Computed values

| Compound | Symmetry | System | Theory | Remark | Result |
|---|---|---|---|---|---|
| YLaNa2TeS3 | Pm, monoclinic | - | DFT-HSE06 | - | theoretical band gap 2.22 eV |
| WGe2 (tungsten digermanide) | I4/mmm, tetragonal | Re replacing W, 1 in every 9 substituted | DFT-r2SCAN | - | substitution energy 0.19 eV |
| Sr2OTe | P4/nmm | P substituting for Te, 1 in 8 | DFT-PBEsol | doubtful: differences from other cells or methods may come from unequal k-meshes, smearings or other settings | largest spin moment on one atom 0.577 μB |
| Ga3InPSb3 | R3m, rhombohedral | Sn replacing Ga, 1 in every 12 substituted | DFT-PBEsol | - | substitution energy 0.78 eV |